Simulation summary

ZrGa2 (Cmmm, No. 65), crystal structure from r2SCAN, cell edges a, c, b in order of increasing length
functional: HSE06
average carrier speed at the Fermi level: 7.44 ×10⁵ m/s

NbIrSi (Pnma, No. 62), r²SCAN geometry, b < a < c setting
functional: LAK
average carrier speed at the Fermi level: 3.39 ×10⁵ m/s

Y4RuCd (F-43m, No. 216), at the r2SCAN equilibrium geometry
functional: PBEsol
average carrier speed at the Fermi level: 1.11 ×10⁵ m/s

K2Mg5Sn3 (I4/mmm, No. 139), at the r2SCAN equilibrium geometry
functional: HSE06
average carrier speed at the Fermi level: 2.85 ×10⁵ m/s